1. Nb3Rh2In3 (P-62m, no. 189): r²SCAN mean Bader basin volume (Nb) 15.3 Å³, mean Bader basin volume (Rh) 19.0 Å³, mean Bader basin volume (In) 20.6 Å³
2. C6H4Cl4GaNSTe (P-1, no. 2): r2SCAN+rVV10 mean Bader basin volume (Cl) 33.6 Å³
3. Ca2Mn(BO3)2 (C2/m, no. 12): r2SCAN+U mean Bader basin volume (Ca) 11.7 Å³, mean Bader basin volume (Mn) 9.5 Å³, mean Bader basin volume (B) 1.5 Å³, mean Bader basin volume (O) 13.8 Å³
4. RbLiUTe3 (Cmcm, no. 63): r2SCAN+rVV10 mean Bader basin volume (Rb) 29.3 Å³, mean Bader basin volume (Li) 3.8 Å³, mean Bader basin volume (U) 22.9 Å³, mean Bader basin volume (Te) 49.4 Å³
5. BaPt2Ge2 (C2/c): r²SCAN mean Bader basin volume (Ba) 28.1 Å³, mean Bader basin volume (Pt) 26.2 Å³, mean Bader basin volume (Ge) 18.0 Å³
6. MnNi4Zn7 (P-1, no. 2): r²SCAN mean Bader basin volume (Mn) 11.9 Å³, mean Bader basin volume (Ni) 12.7 Å³, mean Bader basin volume (Zn) 12.3 Å³
7. Ca2Ir2B (Immm, no. 71): r²SCAN mean Bader basin volume (Ca) 13.3 Å³, mean Bader basin volume (Ir) 26.5 Å³, mean Bader basin volume (B) 9.8 Å³
8. PbLaCoSbO6 (Pc, no. 7): r2SCAN+U mean Bader basin volume (Pb) 19.0 Å³, mean Bader basin volume (La) 18.0 Å³, mean Bader basin volume (Co) 9.0 Å³, mean Bader basin volume (Sb) 8.7 Å³, mean Bader basin volume (O) 12.5 Å³
9. YMgInGa (Pmmm, no. 47): r²SCAN mean Bader basin volume (Y) 17.3 Å³, mean Bader basin volume (Mg) 8.2 Å³, mean Bader basin volume (In) 33.2 Å³, mean Bader basin volume (Ga) 29.8 Å³
10. TiAlSb (I4/mmm, no. 139): r²SCAN mean Bader basin volume (Ti) 12.5 Å³, mean Bader basin volume (Al) 14.0 Å³, mean Bader basin volume (Sb) 31.9 Å³
11. SrSnTeSe (Pmm2, no. 25): r2SCAN+rVV10 mean Bader basin volume (Sr) 19.9 Å³, mean Bader basin volume (Sn) 28.1 Å³, mean Bader basin volume (Te) 46.1 Å³, mean Bader basin volume (Se) 38.0 Å³
12. RbPHS3 (C2/m, no. 12): r²SCAN mean Bader basin volume (Rb) 28.7 Å³, mean Bader basin volume (P) 10.9 Å³, mean Bader basin volume (H) 3.9 Å³, mean Bader basin volume (S) 32.8 Å³